{"compound": "gas-phase protolysis TaH3Cp2 + CH3CH2OH → TaH3(CH3CH2O)Cp + CpH", "method": "ωB97X-D3(BJ)", "d(Ta-C) for the reacting bond of reactant 1 [angstrom]": 2.38, "Mayer's bond order for the reacting tantalum-carbon bond in the first-listed reactant": 2.00, "q_Hirshfeld(Ta) in the first reactant [e]": 0.25, "length of the hydrogen–oxygen bond that reacts in the second reactant [angstrom]": 0.96, "Mayer bond order of the second reactant's reacting hydrogen–oxygen bond": 0.98}